According to MACE-MPA-0 (machine-learned potential), In2Sc6CN (space group P4/mmm, no. 123) (shear strain of +0.75% between the [110] and [001] directions) has a strain energy of 0.299 meV per atom and a shear stress τ of 0.694 GPa.